Calculated properties

When Tl2ZnF4 [I4/mmm] is calculated with DFT-LDA (remark: doubtful: it includes the strain energy of another functional's geometry), the ΔEf is -2.09 eV atom⁻¹. When NaSnAs [R3m] is calculated with MS2, the ΔEf is -0.34 eV atom⁻¹. When Sr4ZrPb3O12 [P-1] is calculated with SevenNet-0 (machine-learned potential), the ΔEf is -2.14 eV atom⁻¹. We ran TM on GaTi2N [No. 160] and found that its ΔEf is -1.28 eV atom⁻¹.